r²SCAN run on Mg2AlPaS6 [R3] finished: shortest Al–S bond length = 2.43 Å, shortest Mg–S bond length = 2.53 Å, shortest Pa–S bond length = 2.63 Å